Simulation summary

Calculations on the etch step (*O)SiF3 + Cl2(g) → *OCl + SiClF3(g) (Cl2 breaking the last Si-O back bond; once the site has reacted with 3 HF) on bare α-quartz SiO2(0001) closed by siloxane bridges (cell area 1.44 nm²) with r2SCAN+rVV10 (remark: charges from the smooth valence density) yield a partial charge (Bader) on the reacting silicon at the transition state of 3.21 e and a partial charge (Bader) on the reacting oxygen at the transition state of -1.23 e.